First-principles data

r²SCAN predicts that Ti_V (site 1 of 2) in Zr3V3C [#227] (1 in 12) has a near-Fermi-level density of states (DOS, window half-width ≈ 0.4 eV) of 1.268 states/eV per atom.

r2SCAN+rVV10 gives Co_Rh in IrRh3 [#221] (1 in 24) a near-Fermi-level density of states (DOS, window half-width ≈ 0.4 eV) of 1.190 states/eV per atom, a spin polarisation near the Fermi level of -0.34 %, a net spin magnetisation per cell of 2.038 Bohr magnetons and a largest local spin magnetic moment μ_spin of 2.110 Bohr magnetons.

HSE06 gives a neutral Si vacancy (next to 4 Hf, 1 Nb and 4 Si) in HfTiNbSi6 [Cm] (36-atom cell) a near-Fermi-level density of states (DOS, window half-width ≈ 0.4 eV) of 0.475 states/eV per atom.

HSE06 predicts that Sr2CaYMg8Pt4 [Cm] has a near-Fermi-level density of states (DOS, window half-width ≈ 0.4 eV) of 0.458 states/eV per atom and a mixing energy relative to SrCaMg4Pt2 and SrYMg4Pt2 in the Amm2 structure of 1.373 meV/atom.

PBEsol gives Sn_In in Mg3In [#194] (1 in 12) a near-Fermi-level density of states (DOS, window half-width ≈ 0.4 eV) of 0.434 states/eV per atom.

HISS predicts that ordered W3Se1.5S0.5 [#38] has a near-Fermi-level density of states (DOS, window half-width ≈ 0.4 eV) of 0.654 states/eV per atom.

PBEsol gives La6Rh10Pt2Ga3As9 [P2] (far pair) a near-Fermi-level density of states (DOS, window half-width ≈ 0.4 eV) of 0.650 states/eV per atom.

vdW-DF-C09 gives Ta11TiAl3C9 [#8] (far pair) a near-Fermi-level density of states (DOS, window half-width ≈ 0.4 eV) of 0.277 states/eV per atom.

r²SCAN predicts that B_N in Hf3AlN [#63] (1 in 6) has a near-Fermi-level density of states (DOS, window half-width ≈ 0.4 eV) of 0.474 states/eV per atom.

LDA predicts that Va_Ta^× in TiTa2VSi8 [#5] (36-atom cell) has a near-Fermi-level density of states (DOS, window half-width ≈ 0.4 eV) of 0.428 states/eV per atom.

LDA predicts that In4BSb5 [#8] has a near-Fermi-level density of states (DOS, window half-width ≈ 0.4 eV) of 0.079 states/eV per atom.

r2SCAN+D3(BJ) predicts that BaAg3Sb2 [#2] has a near-Fermi-level density of states (DOS, window half-width ≈ 0.4 eV) of 0.212 states/eV per atom.

r²SCAN gives Au_Ir in MgIrZn [#74] (8.33% Au) a near-Fermi-level density of states (DOS, window half-width ≈ 0.4 eV) of 0.462 states/eV per atom.

BEEF-vdW predicts that C_i^× in ScHfZr2N4 [#10] (32-atom cell) has a near-Fermi-level density of states (DOS, window half-width ≈ 0.4 eV) of 0.263 states/eV per atom.

HISS predicts that L12 TaIr3 [Pm-3m] has a near-Fermi-level density of states (DOS, window half-width ≈ 0.4 eV) of 0.190 states/eV per atom.

HSE06 predicts that Pd substituting for Pt (site 1 of 3) in Zr3Pt4 [R-3] (1 in 16) has a near-Fermi-level density of states (DOS, window half-width ≈ 0.4 eV) of 0.434 states/eV per atom.